DFT results

compound, case, functional, remark, result
amorphous SiOCN with 11% H (modelled as Si40O40N18C10H14), "reaction Si-N + H2S → Si-SH + H-N of one molecule with one Si-N bond, at one 1.81 Å bond picked as typical, with the attacked Si bonded to 2 O and 2 N, and the leaving N to 3 Si at angles of 106° and 127° to the bond, before the molecule comes", r2SCAN+rVV10, the glass is a bond-switching model, Bader charge on Si at the site of attack 3.16 e; q_Bader(leaving N) -2.30 e
"hydroxylated wurtzite ZnO(10-10), with 3.0 terminal OH, 3.0 bridging OH and 3.0 H2O per nm²", "Si atom (in C4H13N2Si; bonded to H and 2 N, and to O of the surface) of the adsorbed product of the step O-H* + SiH(NMe2)3 → O-SiH(NMe2)2* + HNMe2, coverage 0.75 per nm²", r2SCAN on r2SCAN+rVV10 geometries, the product may have lower forms, "ground-state QTAIM charge of Si 3.00 e; Q_Bader of Si (final state, incl. core-hole charge) 2.83 e; change in adsorbate Bader electron population from the ground state to the core-hole state (overestimates electron transfer) 0.26"
monoclinic hafnium oxide, "Sn–Sr complex (Sn_Hf–Sr_Hf), charge -1, spin 1/2, about C1 symmetry, nucleus: Hf with 7 O at 2.03 to 2.29 Å, 2.14 Å from the atom with the most spin", PBEsol on HSE06 geometries, this charge is never the stable one; the isotropic part lacks core polarization, Hf-177 isotropic HFCC -7.21 MHz; ¹⁷⁷Hf anisotropic hyperfine parameter b (A∥ = a + 2b) 1.45 MHz
a-In–Ga–Zn–O with cation ratio In:Ga:Zn = 5:1:6, "O atom (bonded to 4 Zn; 2.78 Å from the defect) at an O vacancy holding two H (charge 0; as two H on metals; the missing O was bonded to 1 In and 2 Zn; nearest metals Zn at 1.9 Å, In at 2.1 Å, Zn at 2.1 Å, Zn at 2.8 Å and Zn at 3.0 Å)", r2SCAN, such values missed their lab check; a learned potential made the glass; includes a lasting rearrangement of the glass, C_Q (e²qQ/h) of ¹⁷O -2.06 MHz; quadrupole asymmetry parameter η 0.73